| crystal | space group | method | remark | enthalpy of formation [eV atom⁻¹] | measured |
|---|---|---|---|---|---|
| C2F4S2 | P21/c | DFT (LDA) | doubtful: it includes the strain energy of another functional's geometry | -1.06 | - |
| ZrTiTe4Br4 | C2 | BEEF-vdW | - | -0.92 | - |
| Lu3FeSb | Pm-3m | PET-OMat-S (machine-learned potential) | - | -0.20 | - |
| Ba3Sc2O7 | I4/mmm | MACE-MPA-0 (machine-learned potential) | - | -2.90 | - |
| Na2RbPS4 | I-42m | PET-OMat-S (machine-learned potential) | - | -0.94 | - |
| Y3Zn2CdIn6 | C2/m | MACE-MPA-0 (machine-learned potential) | - | -0.39 | - |
| TiV3C2P2 | P3m1 | WC | - | -0.89 | - |
| IrGaS | Pmn21 | AM05 | - | -0.42 | - |
| Ca4CdAs | P4/mmm | PET-OMat-S (machine-learned potential) | - | -0.51 | - |
| Sr2PtAu3 | R-3m | hybrid DFT (HSE06) | - | -0.65 | - |
| In3BAsSb3 | R3m | DFT (PBEsol) | - | 0.20 | - |
| α-MgSO4 | - | DFT (PBEsol) | - | -2.08 | formation enthalpy -1284.9 kJ/mol (298 K) |
| Fr2BaCl4 | I4/mmm | rMS-RPBEl | - | -2.17 | - |
| Sr2CuO2F2 | I4/mmm | DFT (PBEsol) | - | -2.66 | - |
| Al2In3Ga3N8 | P3m1 | DFT (PBEsol) | - | -0.50 | - |
| ZrAu3 | I4/mmm | DFT (r2SCAN) | - | -0.49 | - |